r²SCAN+D3(BJ) gives a neutral Pt-site vacancy in Zr2PtS6 (P-3m1, no. 164) (periodic cell with 36 atoms) a mean outward shift of the defect site's first shell of neighbours of -0.138 Å and a largest shift of a host atom of 0.851 Å.

r²SCAN+D3(BJ)-ATM predicts that Ga substituting for Zn in Cu2ZnSiSe4 (Pmn21) (1 in 4) has a substitution energy of 1.43 eV.

PET-OMAD-S (machine-learned potential) gives η-AuSn4 (Ccce, no. 68) an energy of formation of -0.11 eV per atom. Experiment gives AuSn4 (η, Aea2) a formation enthalpy of -38.7 kJ/mol (273 K).

TPSS gives Co2NiPd (Pmm2) a volume of 11.8 Å³ per atom.

r²SCAN predicts that PdAuNiSn2(11-20) (P3m1, no. 156) (6.5 Å thin film) has a surface energy of 0.90 J/m².

TASK gives a (100) film of CsHSe (about 10 Å thick (on the ordered crystal's own axes), with Tl for the outermost Cs) an ionization potential of 5.00 eV.

GGA-PBEsol gives Y4Pd2Ag(10-11) (R-3m, no. 166) (8.4 Å thin film) a surface energy of 1.01 J/m².

HSE06+D3(BJ) predicts that a 2D form of zirconium monochloride (ZrCl) (P-3m1, no. 164) (3 monolayers) has a work function of 4.43 eV.